Compound	Space group	Functional	Net moment [μB/atom]
Sr4Al6WO16	I-43m	r²SCAN	0.00